Calculated properties

We ran r²SCAN+rVV10 on the (110) surface of MgSc3In2 (P4/mmm) (5.0 Å thick) and found that its density of states within about 0.2 eV of the Fermi level is 1.066 states/eV per atom. We ran DFT-PBEsol on a (101)-oriented film of SrNi2Ga2 (approximately 12 Å thick, indexed in the ordered unit cell, with Al on the outermost Ga sites) and found that its work function is 4.12 eV.